First-principles data

Al$_{5}$Ni$_{4}$Ti (space group No. 123), +1% biaxial strain in the (001) plane by SevenNet-0 (machine-learned potential) → cell volume per atom 12.9 A^3/atom
CuNi$_{3}$Fe$_{2}$ (space group No. 123), -1.5% biaxial strain in the (110) plane by EAM (force field) → cell volume per atom 11.2 A^3/atom
monoclinic Sc4SeSTe4 (space group Pm) by r²SCAN+D3(BJ) → conduction-band effective mass 0.52 m_e
triclinic C6H14AgN4O12 (space group P-1), +2% biaxial strain in the (001) plane, other dimensions held by rVV10 (remark: doubtful: the average over energy may be far from the value at the Fermi level itself, and can even change the other way) → density of electronic states g(E) within roughly 0.4 eV on either side of the Fermi level 0.110 states/eV per atom
Pt$_{2}$VS$_{6}$ (space group No. 164), at 8 GPa by r²SCAN+rVV10 → magnetization M 0.14 μB/atom
CuNb$_{7}$ (space group No. 139), +5.4% shear strain between [001] and [100] by PET-OMAD-S (machine-learned potential) → strain energy 4.230 meV per atom, τ 1.583 GPa
cesium tetrafluoroaurate(III) (space group No. 123) by optB88-vdW → calculated band-gap energy 0.00 eV
InNa$_{2}$H$_{5}$ (space group No. 123) by PET-OMAD-S (machine-learned potential) (remark: doubtful: the cell is unstable against strain in DFT) → C11 34.82 GPa, C12 1.01 GPa, C13 7.13 GPa, C33 73.93 GPa, C44 -10.56 GPa
Pd$_{2}$Ir (space group No. 139) by PBEsol+SOC → density of electronic states g(E) within roughly 0.2 eV on either side of the Fermi level 1.696 states/eV per atom, average Fermi velocity 2.824 10⁵ m/s
PdIr$_{3}$ (space group No. 59), on the lattice of Co3Pd by HSEsol → density of electronic states g(E) within roughly 0.2 eV on either side of the Fermi level 0.992 states/eV per atom
zirconium pentatelluride (space group No. 63), -1.5% uniaxial strain along [001] by revPBE0 → calculated band-gap energy 0.54 eV [experiment: ZrTe5 (Cmcm): band gap 0.01 eV (single crystal, approximate, chemical vapour transport grown, resistivity peak at 145 K)]
Co$_{5}$Zr (space group No. 216), -3.6% uniaxial strain along [111], other dimensions held by hybrid DFT (HSE06) → calculated band-gap energy 0.00 eV
MnGe2O5 (space group P-1), on the lattice of HgGe2O5 by PBEsol+DMFT → highest long-lived on-site d-electron moment in the paramagnetic (PM) phase 4.880 Bohr magnetons, maximum instantaneous local moment of a d shell 4.892 Bohr magnetons
W3Ti2Si2C7 (space group R3m), at 6 GPa by PET-OMAD-S (machine-learned potential) → cell volume per atom 11.7 A^3/atom
V$_{7}$Ta (space group No. 139), at 4 GPa by HISS → calculated band-gap energy 0.00 eV
AlGa3S4Br4 (space group Cm) by DFT (LDA) → cell volume per atom 23.9 A^3/atom